DFT results

Within HSE06, the (11-20) surface of InAlAsSb (R3m) (4.3 Å film) is found to have an EA of 3.43 eV.
A two-dimensional crystal of orthorhombic SiTe (silicon monotelluride) (No. 36) (1L nanosheet) was studied in r²SCAN+D4, where its EA equals 3.86 eV.
the (110) monoclinic MgPb₄Se₅ surface (No. 12) (12.0 Å thick film) was studied in rev-vdW-DF2, where its EA equals 3.70 eV.
Within PBEsol, the (010) orthorhombic Al₅NP₃As surface (No. 44) (3.8 Å thick film) is found to have an EA of 4.06 eV.
Within r²SCAN+rVV10, a sheet of PtTeCl2 (P-1) (1 layer) is found to have an EA of 5.41 eV.
The point defect Va_{Se}× (site 1 of 4) in a sheet of ordered In₀.₈₇₅Ga₀.₁₂₅Se (simulation box of 32 atoms) was studied in PBEsol (remark: doubtful), where its EA equals 4.73 eV.
the (100) tetragonal YScIn₂N₄ surface (No. 119) (7.1 Å thick film) was studied in vdW-DF3-opt1, where its EA equals 3.46 eV.
the (112̄0) rhombohedral Ba₂PdSe surface (No. 166) (9.1 Å thick film) was studied in LDA, where its EA equals 2.86 eV.
Within r2SCAN, the (110) surface of Pb2SSe (I41/amd) (4.2 Å film) is found to have an EA of 3.02 eV.
Within optPBE-vdW, a (010)-oriented slab of Ba₂InPbP (ca. 10 Å thick, in the ordered crystal's own setting) is found to have an EA of 3.32 eV.
the (112̄0) rhombohedral ScAgTe₂ surface (No. 160) (4.2 Å thick film) was studied in r2SCAN, where its EA equals 3.91 eV.
Within SCAN+rVV10, the (010) orthorhombic ScIn₂N₃ surface (No. 71) (11.6 Å thick film) is found to have an EA of 3.34 eV.